Calculated properties

According to RPBE on r2SCAN geometries, Au dissolved in rhodium aluminide (space group Pm$\bar{3}$m) (element-rich limits at μ$_i$ = μ$_i$(pure element) or where a vacancy formation energy reaches zero, other compounds neglected) (remark: the same calculation in r2SCAN missed its lab check) has a Rh-rich equilibrium activation enthalpy of diffusion via V_Al, with its most stable site as the zero of energy of 2.44 eV and an equilibrium activation energy for diffusion by the Al vacancy mechanism, relative to its most stable site (Al-rich limit) of 5.51 eV. According to RPBE on r2SCAN geometries, Bi dissolved in copper dialuminide (space group I4/mcm) (element-rich limits at μ$_i$ = μ$_i$(pure element) or where a vacancy formation energy reaches zero, other compounds neglected) (remark: the same calculation in r2SCAN missed its lab check; this route is in doubt) has a Cu-rich equilibrium activation enthalpy of diffusion via V_Al, with its most stable site as the zero of energy of 1.46 eV and an equilibrium activation energy for diffusion by the Al vacancy mechanism, relative to its most stable site (Al-rich limit) of 1.69 eV. At the PBEsol on r2SCAN geometries level, Ru dissolved in purple plague (space group Fm$\bar{3}$m) (element-rich limits at μ$_i$ = μ$_i$(pure element) or where a vacancy formation energy reaches zero, other compounds neglected) (remark: the same calculation in r2SCAN missed its lab check; this route is in doubt) shows an Au-rich equilibrium activation enthalpy of diffusion via V_Al, with its most stable site as the zero of energy of 3.13 eV and an equilibrium activation energy for diffusion by the Al vacancy mechanism, relative to its most stable site (Al-rich limit) of 5.84 eV. According to DFT (r2SCAN), Os dissolved in niobium trialuminide (space group I4/mmm) (element-rich limits at μ$_i$ = μ$_i$(pure element) or where a vacancy formation energy reaches zero, other compounds neglected) (remark: this method missed its lab check) has a Nb-rich equilibrium activation enthalpy of diffusion via V_Al, with its most stable site as the zero of energy of 2.85 eV and an equilibrium activation energy for diffusion by the Al vacancy mechanism, relative to its most stable site (Al-rich limit) of 5.77 eV. According to RPBE on r2SCAN geometries, Be dissolved in scandium trialuminide (space group Pm$\bar{3}$m) (element-rich limits at μ$_i$ = μ$_i$(pure element) or where a vacancy formation energy reaches zero, other compounds neglected) (remark: the same calculation in r2SCAN missed its lab check) has an equilibrium activation energy for diffusion by the Al vacancy mechanism, relative to its most stable site (Al-rich limit) of 2.36 eV and a Sc-rich equilibrium activation enthalpy of diffusion via V_Al, with its most stable site as the zero of energy of 1.78 eV. According to DFT (r2SCAN), Au dissolved in platinum dialuminide (space group Fm$\bar{3}$m) (element-rich limits at μ$_i$ = μ$_i$(pure element) or where a vacancy formation energy reaches zero, other compounds neglected) (remark: this method missed its lab check; this route is in doubt) has a Pt-rich equilibrium activation enthalpy of diffusion via V_Al, with its most stable site as the zero of energy of 1.88 eV and an equilibrium activation energy for diffusion by the Al vacancy mechanism, relative to its most stable site (Al-rich limit) of 6.30 eV. At the PBEsol on r2SCAN geometries level, Ir dissolved in Al$_3$Ru$_2$ (space group I4/mmm) (element-rich limits at μ$_i$ = μ$_i$(pure element) or where a vacancy formation energy reaches zero, other compounds neglected) (remark: the same calculation in r2SCAN missed its lab check; this route is in doubt) shows a Ru-rich equilibrium activation enthalpy of diffusion via V_Al, with its most stable site as the zero of energy of 4.15 eV and an equilibrium activation energy for diffusion by the Al vacancy mechanism, relative to its most stable site (Al-rich limit) of 8.07 eV. According to DFT (r2SCAN), dissolved Sn in ScAl (space group Pm-3m) (rich limits set by the pure elements or spontaneous vacancies, ignoring other compounds) (remark: this method missed its lab check; this route is in doubt) has a Sc-rich equilibrium activation enthalpy of diffusion via V_Al, with its most stable site as the zero of energy of 2.95 eV and an equilibrium activation energy for diffusion by the Al vacancy mechanism, relative to its most stable site (Al-rich limit) of 3.93 eV.